[r2SCAN+rVV10//rev-vdW-DF2] reaction Ni(CH2CHCH)* → Ni* + CH2CHCH* on Ni-terminated δ-Ni2Si(100) (axes b < a < c) precovered with 8.6 SiCl per nm², slab cell with a surface area of 1.05 nm² (remark: the same calculation in rev-vdW-DF2 missed its lab check on clean surfaces' barriers; the layer rearranges into a lower form than its reference; the surface itself rearranges; the layer rearranges into a higher form than its reference, and a lower one may exist; the layer has a lower arrangement that the search missed; the barrier may be far too high, as the path may not begin at the reactant's lowest pose; the saddle has no imaginary mode on a rigid slab): reverse activation barrier from the separately adsorbed products = 0.75 eV
[r²SCAN] carborundum (P63mc), Mg on Si's site at the threading edge (a-type) dislocation, 4H polytype, b = 1/3⟨11-20⟩, line direction [0001], slip plane (1-100), lowest-energy core found, defect spacing 10.1 Å along the line (remark: this method missed its lab check in Si; may not be converged with the cell's size; a better reconstructed core would probably bind less): binding energy to the dislocation (positive if they attract, Fermi level at mid-gap, charge 0 at the core and -2 in the bulk) = 3.04 eV, binding energy to the dislocation (positive if they attract, charge +1) = 5.00 eV, binding energy to the dislocation (positive if they attract, charge 0) = 4.35 eV, binding energy to the dislocation (positive if they attract, charge -1) = 3.48 eV, binding energy to the dislocation (positive if they attract, charge -2) = 2.87 eV
[r²SCAN] single Ge vacancy in the near-interface region of HfO2 on (001)-oriented Ge, Ge region, 3.2 Å from its upper (001) boundary with HfO2 (interface no. 1), 4 Ge in the site's first coordination shell (remark: one site in one model; includes a wider rearrangement of the stack; not converged with the cell's size; an unsure charge correction; the same calculation in HSE06 missed its lab check): effective correlation energy U (charge 0) = -0.53 eV
[HSE06-D3(BJ)//r2SCAN+rVV10] chlorine-terminated Ge(001)-2×1 surface, neutral Te atom on Ge's site, in-plane supercell area 1.28 nm² (remark: r2SCAN+rVV10 missed its lab check; its electronic state is in doubt): segregation energy from the ninth atomic layer to the top atomic layer, with that site's Cl gone to the gas as ½ Cl2 (negative if favourable) = -0.33 eV
[r²SCAN] amorphous phase of InGaZnO4 (3 K/ps quench), O atom (bonded to 1 In and 2 Ga; 2.95 Å from the defect) at an O vacancy holding one H (charge +1; as H on metal; the missing O was bonded to 1 In, 1 Ga and 1 Zn; nearest metals Ga at 1.9 Å, Zn at 1.9 Å, In at 2.2 Å, Ga at 3.5 Å and Ga at 3.5 Å) (remark: such values missed their lab check; a learned potential made the glass): quadrupole coupling C_Q of ¹⁷O = 5.66 MHz, field-gradient asymmetry η = 0.59
[HSE] diamond cubic Si (Fd-3m), Zn on Si's site next to interstitial Cr, charge -1, spin 5/2, about C3v symmetry, nucleus: Cr with 1 Zn at 2.48 Å and 9 Si at 2.51 to 2.78 Å, part of the defect and with the most spin: net spin on the atom (in its Voronoi cell) = 3.941 electrons, net s spin on the atom (in its PAW sphere) = 0.035 electrons, net p spin on the atom (in its PAW sphere) = 0.041 electrons, net d spin on the atom (in its PAW sphere) = 3.681 electrons
[binary-encounter-Bethe (BEB) theory on G0W0 levels//ωB97X-D3(BJ)] gaseous GaH2(SiMe3), name: dihydrido(trimethylsilyl)gallium (remark: not checked against measurements): electron energy at the peak of the ionization cross section = 68 eV
[ωB97M-V//r2SCAN+rVV10] AlEt3 adsorbed on aminated monoclinic HfO2(001), with 3.8 bridging NH2 and 3.8 bridging OH per nm², molecular adsorption, coverage 0.95 nm⁻² (remark: not checked against measurements; counts from the monomer, though the vapour can be largely dimers; the surface is metastable, as it has a lower form): adsorption energy (negative if bound) = -1.90 eV
[HISS] zinc-blende boron nitride, vanadium substituting for B, M_tot = 0 μ_B at q = +2, M_tot = 1 μ_B at q = +1 (remark: such barriers missed their lab check, and real ones can be far lower): classical capture barrier from the configuration-coordinate curves (hole capture at charge +1) = 0.04 eV, Marcus capture barrier (hole capture at charge +1) = 0.04 eV
[GGA-PBEsol] amorphous Ru50Nb50, melt-quenched (remark: a learned potential made the glass): density of states at the Fermi level = 0.91 states/(eV atom)
[r2SCAN with a full core hole] a-InGaO (In:Ga = 1:2), O atom (neighbours In at 2.08 Å (which has 5 O), In at 2.09 Å (5 O), In at 2.15 Å (5 O)), defect-free quenched configuration #3, spectral broadening 1 eV, measured ZnO peak used as the energy calibration standard (remark: not checked against measurements; a learned potential made the glass): peak cross-section of the O K-edge absorption (1st of 4 peaks) = 1.09 Mb, peak cross-section of the O K-edge absorption (2nd of 4 peaks) = 0.62 Mb, peak cross-section of the O K-edge absorption (3rd of 4 peaks) = 0.66 Mb, peak cross-section of the O K-edge absorption (4th of 4 peaks) = 0.40 Mb
[r2SCAN+rVV10] bare In0.5Ga0.5As(110), etch step *AsH2 + *AsH → *As + AsH3(g) (AsH3 forming from AsH2 and a neighbouring AsH; once the site has reacted with 3 HBr), 1.46 nm² cell (remark: not checked against measurements; a higher saddle may lie on the way; the alloy is an ordered stand-in; the initial surface may have a lower form; the product's form varies between like surfaces): reverse barrier (from the adsorbed products) = 0.84 eV